DFT results

formula	system	theory	remark	result
bilayer of a-Al₂O₃ on top of a-InGaZn₄O₇	Ga atom (bonded to 4 O at 1.82 to 1.90 Å; 3.2 Å from the defect's centre; 3.5 Å into the amorphous InGaZn4O7 from the interface) at an O vacancy with added N (charge +2; spin moment 1 μB; 0.6 Å into the amorphous InGaZn4O7 from the interface) in a stack	PBEsol ΔSCF on HSE06 geometries	atoms' shifts narrowly missed their lab check; one small model of the interface; the mean of any spin-split line; includes a wider rearrangement of the stack	Ga 2p core-level shift relative to the same atom in the defect-free structure 0.11 eV
non-crystalline Ga-Zn oxide of metal composition Ga:Zn = 1:1	Ga atom (with a share of the trapped electrons; neighbours O at 1.81, 1.86 and 1.88 Å; nearest metal Zn at 2.60 Å; 1.24 Å from the defect) at an O vacancy (charge 0; the missing O was bonded to 2 Ga and 1 Zn; nearest metals Ga at 1.2 Å, Ga at 1.6 Å, Zn at 2.1 Å, Zn at 2.8 Å and Ga at 3.2 Å)	r2SCAN ΔSCF	not checked against measurements; a learned potential made the glass	core-electron binding energy shift ΔCEBE of Ga 2p from the Ga mean in the defect-free film -0.33 eV